Simulation summary

Formula	Case	Theory	Remark	Result
the reaction BN* → B* + N* on Ru(10-15)	-	harmonic transition-state theory on rev-vdW-DF2	this method missed its lab check on barriers	200 °C forward rate constant, log10(k/s⁻¹) -2.9; 300 °C forward rate constant, log10(k/s⁻¹) -0.1; 400 °C forward rate constant, log10(k/s⁻¹) 1.8; log10 of the backward rate constant in site⁻¹ s⁻¹ at 300 °C and unit coverages 1.2
reaction Ni(dmap)2* + H* → Ni(dmap)* + Hdmap* on Al/Ni-terminated NiAl(110)	Hdmap: 1-dimethylamino-2-propanol, dmap: 1-dimethylamino-2-propoxide	harmonic transition-state theory on r²SCAN+rVV10//rev-vdW-DF2	the same calculation in rev-vdW-DF2 missed its lab check on barriers; a lower path, on which other bonds change too, may exist; only an estimate, as no saddle converged	log10 of the forward rate coefficient in s⁻¹ per surface site at 200 °C, for unit coverages of the reactants 3.1; log10 of the forward rate coefficient in s⁻¹ per surface site at 300 °C, for unit coverages of the reactants 5.0; log10 of the forward rate coefficient in s⁻¹ per surface site at 400 °C, for unit coverages of the reactants 6.4; log10 of the backward rate constant in site⁻¹ s⁻¹ at 300 °C and unit coverages 4.6